| formula | system | method | remark | initial-state Ga 1s core-level binding energy shift relative to the Ga average in the defect-free film [eV] | initial-state ΔBE(Ga 1s) vs. the same atom without the defect [eV] |
|---|---|---|---|---|---|
| low-density amorphous InGaZnO<sub>4</sub> (5.24 g/cm³) | Ga atom (bonded to 4 O; 3.67 Å from the defect) at an O vacancy (charge +2; the missing O was bonded to 1 In and 2 Ga; nearest metals Ga at 1.9 Å, Ga at 2.0 Å, In at 2.6 Å, In at 3.0 Å and Zn at 3.5 Å) | r2SCAN meta-GGA | not checked against measurements; a learned potential made the glass; without the cell's charged background, about 0.2 eV higher per unit of positive charge; with the core hole its sign may differ | 0.46 | 0.23 |